Simulation summary

DFT (r2SCAN) run on trigonal Ca2C12As (P-3m1) finished: mass density = 2.77 g/cm³, E_hull (compound itself excluded from the hull) = -22 meV per atom, atomization energy per atom = 6.84 eV per atom, total DOS at the Fermi energy = 0.15 per eV per atom
DFT (r2SCAN) run on monoclinic Mo5CaO8 (P21/c) finished: mass density = 6.70 g/cm³, atomization energy per atom = 5.92 eV per atom
DFT (r2SCAN) run on Lu3Au3Sb4 (I-43d) finished: mass density = 11.34 g/cm³, E_hull (compound itself excluded from the hull) = -11 meV per atom, atomization energy per atom = 4.13 eV per atom
DFT (r2SCAN) run on monoclinic Zn2Ni4CoSi8 (C2/m) finished: mass density = 5.49 g/cm³, E_hull (compound itself excluded from the hull) = 28 meV per atom, atomization energy per atom = 4.60 eV per atom, total DOS at the Fermi energy = 0.30 per eV per atom